Compound	Case	Theory	Remark	Result
adsorbed CHCCHCHCHCCH on Rh(100)	-	RPBE//rev-vdW-DF2	the same calculation in rev-vdW-DF2 missed its lab check	formation energy (against CH4(g) and H2(g)) 7.89 eV
CH2C(O)CC(CH)O on Ir(211) with 3.7 preadsorbed O atoms per nm²	lateral cell area: 1.09 nm²	r2SCAN+rVV10//rev-vdW-DF2	the same calculation in rev-vdW-DF2 missed its lab check on clean surfaces	formation energy (against CH4(g), H2O(g) and H2(g)) 6.61 eV; change in adsorption energy from the clean surface (positive if weaker) 1.17 eV
CH3CHCH3 adsorbed on Al/Cu-terminated θ-CuAl2 (101) slab	-	r2SCAN+rVV10//rev-vdW-DF2	the same calculation in rev-vdW-DF2 missed its lab check	formation energy (against CH4(g) and H2(g)) 1.62 eV